DFT results

## ordered MoSe0.5Te1.5 in P3m1, No. 156
PBE results
mean electron effective mass: 0.48 electron masses

## ZrSiC2 in R3m
rSCAN results
mean electron effective mass: 0.51 electron masses

## GaAl2As2P in Cm, +1.2% uniaxial strain along [100]
PBE results
mean electron effective mass: 0.35 electron masses

## ordered Ge1.5Si1.5N4 in R-3m, No. 166, +1.5% biaxial strain in the (0001) plane
rSCAN results
mean electron effective mass: 0.28 electron masses

## ordered Zr0.5Ti0.5O2 in P2_1/m, No. 11, at 6 GPa
r2SCAN results
remark: doubtful: the cell's symmetry or starting geometry may have kept it from a lower structure
mean electron effective mass: 1.14 electron masses

## Sr2ZrTiO6 in Pmm2, No. 25, on the lattice of Ba2ZrTiO6
PBE results
mean electron effective mass: 0.83 electron masses

## ScBiO3 in R32, No. 155
r2SCAN results
mean electron effective mass: 2.84 electron masses

## ScCu2InO4 in C2/m, No. 12, +1% biaxial strain in the (010) plane
r2SCAN results
mean electron effective mass: 0.52 electron masses

## InB2AlN4 in P3m1, No. 156
PBE results
mean electron effective mass: 0.36 electron masses

## Na4GeO3 in Cc, No. 9
LDA results
mean electron effective mass: 1.71 electron masses

## GeO in Cmc2_1, No. 36
GLLB-SC results
mean electron effective mass: 0.42 electron masses

## YInSi2O7 in C2
PBE results
mean electron effective mass: 0.47 electron masses

## ordered ZnSe0.2Te0.8 in Imm2, No. 44
r2SCAN results
mean electron effective mass: 0.12 electron masses

## YGa2N3 in P3m1
r2SCAN results
mean electron effective mass: 0.20 electron masses

## YLuO3 in P3m1, -2% biaxial strain in the (0001) plane
PBE results
mean electron effective mass: 0.50 electron masses

## BeBrCl in Pbam, No. 55, -1% uniaxial strain along [001]
r2SCAN+rVV10 results
mean electron effective mass: 0.56 electron masses